Within rev-vdW-DF2, rhombohedral Au2Pd3Sn3 in R-3m (remark: doubtful) is found to have a density of states within about 0.2 eV of the Fermi level of 0.390 states/eV per atom.
Within HSE06, Mn6O in P-31m is found to have a density of states within about 0.2 eV of the Fermi level of 0.632 states/eV per atom.
tetragonal Ga2Ir2Mg in P4/mbm (at 6 GPa) was studied in LDA, where its density of states within about 0.2 eV of the Fermi level equals 0.236 states/eV per atom.
Within r2SCAN-L, Sc2SbSe in R-3m (-2.4% biaxial strain in the (11-20) plane) is found to have a density of states within about 0.2 eV of the Fermi level of 0.501 states/eV per atom and a mean Fermi velocity of 4.721 10⁵ m/s.
Within vdW-DF3-opt2, tetragonal HfMn2P2 in I4/mmm is found to have a density of states within about 0.2 eV of the Fermi level of 0.701 states/eV per atom.
monoclinic FeGe2MgZr in C2/m was studied in rev-vdW-DF2, where its density of states within about 0.2 eV of the Fermi level equals 0.682 states/eV per atom.
Within OFR2, orthorhombic Co2MnNi4Pd in Pmmm is found to have a density of states within about 0.2 eV of the Fermi level of 1.100 states/eV per atom, a spin polarisation near the Fermi level of -51.68 % and a largest spin moment on one atom of 3.208 μB.
Pd2AuCuSn4 in P-3m1 (on the lattice of Co2AuCuSn4) was studied in PBEsol, where its density of states within about 0.2 eV of the Fermi level equals 0.342 states/eV per atom.
orthorhombic Ge2NiSr in Cmcm (-1.2% biaxial strain in the (010) plane) was studied in r2SCAN, where its density of states within about 0.2 eV of the Fermi level equals 0.473 states/eV per atom, its energy relative to the unstrained cell equals 2.144 meV/atom and its mean in-plane stress, positive in tension equals -1.420 GPa.
Within PBEsol, orthorhombic Ga3Hf2 in Cmcm is found to have a density of states within about 0.2 eV of the Fermi level of 0.389 states/eV per atom.
tetragonal I in I4/mmm was studied in GAM, where its density of states within about 0.2 eV of the Fermi level equals 0.519 states/eV per atom and its mean Fermi velocity equals 11.93 10⁵ m/s.
Within r2SCAN, Ta5Os in P4/mmm is found to have a density of states within about 0.2 eV of the Fermi level of 0.668 states/eV per atom, a shear modulus (Hill average) of 87.70 GPa, a Young's modulus (Hill average) of 233.9 GPa, an elastic constant C11 of 340.3 GPa, an elastic constant C12 of 201.2 GPa and an elastic constant C13 of 179.7 GPa.